Calculated properties

HISS predicts that the (110) surface plane of MgPdZnZr in F-43m, no. 216 (9.2 Å thick layer) has a computed band gap of 0.00 eV. HISS+SOC predicts that the (101) surface plane of Cl2Cs2F4Se in I4/m, no. 87 (17.4 Å thick layer) has a computed band gap of 4.35 eV. PBEsol gives the (100) surface plane of CV3 in Pmmn, no. 59 (8.3 Å thick layer) a computed band gap of 0.00 eV. r2SCAN+D3(BJ) gives the (010) surface plane of CP2Sc4 in Pbam, no. 55 (5.2 Å thick layer) a computed band gap of 0.00 eV. LDA predicts that a (010) surface slab of Al2Cu2Ni (approximately 7 Å in thickness, {001}-oriented in the parent tetragonal frame, indium in place of the outermost aluminum) has a computed band gap of 0.00 eV. When Cu2Mg (Fd-3m) is measured, the band gap is 0 eV (metallic, no gap). HSE06 gives Cu2Mg in P63/mmc, no. 194 a computed band gap of 0.00 eV. TM gives Al2Ca4N in I41/amd, no. 141 a computed band gap of 0.00 eV. r2SCAN+D3(BJ) predicts that the (001) surface plane of B3NbSc in Cmcm, no. 63 (9.3 Å thick layer) has a computed band gap of 0.00 eV. HSE06 predicts that BeTe5Zn4 in I-4, no. 82 has a computed band gap of 2.58 eV. HSE06 gives the (101) surface plane of Ta5W4Zn in P4/mmm, no. 123 (9.5 Å thick layer) a computed band gap of 0.00 eV. HSEsol gives MnSb2Sr in P4/nmm, no. 129 (remark: not the ground state) a computed band gap of 0.00 eV. HISS predicts that the (110) surface plane of Ir2TaTi in P4/mmm, no. 123 (10.2 Å thick layer) has a computed band gap of 0.00 eV. HSE06 gives the (101) surface plane of GeRu5Ti4 in P4/mmm, no. 123 (11.9 Å thick layer) a computed band gap of 0.00 eV. HSE06+D3 gives a 2D form of Mo2SSe2Te in Cm, no. 8 (thickness 1 layer) a computed band gap of 1.90 eV. In experiments on bulk Rb2Te (phase not stated), the band gap is 3.3 eV. BEEF-vdW predicts that the (010) surface plane of α-Rb2Te in Pnma, no. 62 (11.0 Å thick layer) has a computed band gap of 1.22 eV. Measurements on S2Sn (P-3m1) find a band gap of 2.27 eV (monolayer). HSE06@PBE gives a 2D form of berndtite (S2Sn) in P-3m1, no. 164 (2 layers thick) a computed band gap of 2.38 eV. HSE06 predicts that the (10-10) surface plane of Ge2Ni3Zr in P63/mmc, no. 194 (6.8 Å thick layer) has a computed band gap of 0.00 eV. HISS+SOC predicts that the (010) surface plane of InPt2SbSr in P21/m, no. 11 (9.0 Å thick layer) has a computed band gap of 0.00 eV. r2SCAN predicts that Sr3Nb2O8 in R-3m has a computed band gap of 4.94 eV. BLYP gives the (010) surface of Ni3Sb2As2 in P21/c (9.5 Å film) a computed band gap of 0.00 eV. HSE06 gives a (100) surface slab of AuPtSn2Sr (around 9 Å in thickness, indices relative to the ordered structure's axes, outermost Sn exchanged for In) a computed band gap of 0.00 eV. PBEsol gives a (001) film of BaNiGe (about 8 Å thick (on the ordered crystal's own axes)) a computed band gap of 0.00 eV. LDA+SOC predicts that AlSiTe in R-3m, no. 166 has a computed band gap of 0.62 eV. r2SCAN+D3(BJ)-ATM gives the (110) surface plane of Mg2NbPd3 in P4/mmm, no. 123 (6.2 Å thick layer) a computed band gap of 0.00 eV.